Q: What does r2SCAN+rVV10 give for a film of Ca(100) (Fm-3m) on SrO(100) (Fm-3m), lattice match 2?
A: The minimum atom–atom distance between film and substrate is 2.33 Å and the interface dipole Δ is 2.45 eV.